Simulation summary

- Mg₃S₂Te (space group P6₃mc): SevenNet-0 (machine-learned potential) shear modulus (Hill average) 16.12 GPa, Young's modulus (Hill average) 43.08 GPa, elastic constant C11 68.87 GPa, elastic constant C12 35.56 GPa, elastic constant C13 30.97 GPa, elastic constant C33 62.48 GPa
- Al4NP2Sb (space group Amm2): PET-OMat-S (machine-learned potential) shear modulus (Hill average) 37.20 GPa, Young's modulus (Hill average) 94.79 GPa, Poisson's ratio (Hill average) 0.274, Vickers hardness (empirical estimate) 5.617 GPa, longitudinal speed of sound in a polycrystal 6.085 km/s, transverse speed of sound in a polycrystal 3.394 km/s
- Ni₂YSb (space group P6₃/mmc): PET-OMat-S (machine-learned potential) shear modulus (Hill average) 47.84 GPa, Young's modulus (Hill average) 125.2 GPa, elastic constant C11 196.2 GPa, elastic constant C12 105.8 GPa, elastic constant C13 74.51 GPa, elastic constant C33 122.8 GPa
- Zr₄C₃ (space group R3̄m): SevenNet-l3i5 (machine-learned potential) shear modulus (Hill average) 94.54 GPa, Young's modulus (Hill average) 239.5 GPa, elastic constant C11 341.9 GPa, elastic constant C12 98.72 GPa, elastic constant C13 94.54 GPa, elastic constant C33 285.9 GPa